Crystal  Space group  Case  Functional  Remark  Result  experiment
Ga2ScAlP4  I212121  -  DFT (PBEsol)  -  volume 21.5 Å³/atom  -
Cd₂HgS₂Te  P3m1  -  DFT (PBEsol)  -  formation energy -0.35 eV/atom  -
(112̄0) ordered In₀.₅Ga₀.₅Sb surface  P3m1  8.9 Å film  hybrid DFT (HSE06)  -  theoretical smallest direct gap 1.740 eV  bulk In0.5Ga0.5Sb (alloy, F-43m): band gap 0.43 eV
Ge₃N₈Si₂Zr  R3̄m  -  DFT (PBEsol)  -  lattice constant a 5.860 Å; lattice constant c 14.24 Å  -
Zr2Br5Cl3  P1  -  PBE+D3(BJ)  -  volume 30.8 Å³/atom  -
BiO₆Pb₂S₆Sb₃  P1  -  MACE-MPA-0 (machine-learned potential)  doubtful: it relaxed to a cell whose proportions differ from the given one's by over 8%  volume 21.1 Å³/atom  -
(010) CLi surface  Immm  21.7 Å film  HSE06@PBE  -  electron affinity 3.19 eV  -
GaAlSb2  Cm  -  DFT (PBE)  without LO-TO splitting  highest zone-center phonon 233 cm-1  -
hcp Tc  -  -  vdW-DF  -  density of states within about 0.2 eV of the Fermi level 1.076 states/eV per atom; mean Fermi velocity 4.812 10⁵ m/s  -
tetragonal InTe₂Tl  -  -  PET-OMat-S (machine-learned potential)  -  shear modulus (Hill average) 7.73 GPa; Young's modulus (Hill average) 20.26 GPa; elastic constant C11 25.12 GPa; elastic constant C12 15.23 GPa; elastic constant C13 8.64 GPa; elastic constant C33 46.71 GPa  -
TiTaAl4  Amm2  -  DFT (PBEsol)  -  density of states within about 0.2 eV of the Fermi level 0.417 states/eV per atom  -
(112̄0) LaO₃Y surface  P3m1  3.8 Å film  DFT (PBE)  -  electron affinity 1.51 eV  -
SSeW  R3m  atomically thin sheet, 2 layers  PBE+D3(BJ)  doubtful  ionization potential 4.34 eV  -
(100) Pb₃SSeTe surface  I4mm  6.5 Å film  DFT (PBE)  -  electron affinity 3.94 eV  -
(010) Li₂O₃Ti surface  C2/c  8.6 Å film  DFT (PBEsol)  -  surface energy 2.09 J/m2  -
ordered Cs₀.₂₅Rb₀.₇₅H  Pm3̄m  neutral interstitial Cs (Csᵢ), 32-atom cell, from the pure elements  MACE-MPA-0 (machine-learned potential)  -  formation energy 1.51 eV  -
(112̄0) F₄PbSr surface  R3̄m  6.2 Å film  HSE06@PBE  -  theoretical smallest direct gap 5.829 eV  -
PbSO3  P21/m  (010) surface, 8.0 Å film  MS2  -  ionization potential 6.13 eV  -
Al₂Cu₄Pt  R3m  -  DFT (PBEsol)  -  density of states within about 0.4 eV of the Fermi level 0.344 states/eV per atom  -
Al3Co  Pm-3m  (111) surface, 4.3 Å film  DFT (PBE)  -  work function 4.47 eV  -
ordered CdSn₀.₅Ge₀.₅O₃  R3  -  DFT (r2SCAN)  doubtful: it includes the strain energy of another functional's geometry  formation energy -1.63 eV/atom  -
NbRu₂Ti  Fm3̄m  neutral Ru on the Ti site (RuTi), 32-atom cell  PW91  doubtful  density of states within about 0.4 eV of the Fermi level 0.808 states/eV per atom  -
Ag₃In  P3̄m1  neutral vacant In site (VIn), 36-atom cell  DFT (PBEsol)  -  density of states within about 0.4 eV of the Fermi level 0.303 states/eV per atom  -
Ti2TaNbAl12  Pmmm  neutral Al vacancy (site 1 of 6), 32-atom cell, from the pure elements  PET-MAD-S 1.6 (machine-learned potential)  -  formation energy 2.20 eV  -